First-principles data

Li5Zn2Ge2 in P-3m1 | r²SCAN | bulk modulus: 50 GPa
Bi4InSe7 in P-3m1 | r²SCAN+rVV10 | bulk modulus: 33 GPa